DFT results

* Al self-adatom on Al(111) with 25 at.% Cu in the outermost layer: r²SCAN+rVV10 (remark: the added element's arrangement is assumed) shortest distance to an Al atom at the transition state of the lowest-barrier hop 2.57 Å, perpendicular height at the transition state for the most favourable hop, referenced to the clean surface's highest atom 1.99 Å, abs(ms) of the adatom from Hirshfeld partitioning, saddle point of the lowest-barrier hop 0.00 μ_B
* As2Se3 with an amorphous structure, reaction Se-Se + H2 → Se-H + H-Se of one molecule with one Se-Se bond, at one 2.37 Å bond picked for a low transition state, with the attacked Se bonded to 1 Se and 1 As, and the leaving Se to 1 Se and 1 As at an angle of 86° to the bond: r²SCAN+rVV10 (remark: this method missed its lab check on reaction energies; a learned potential made the glass) product-state energy with the free molecule plus empty glass as the zero of energy (negative = more stable) 0.06 eV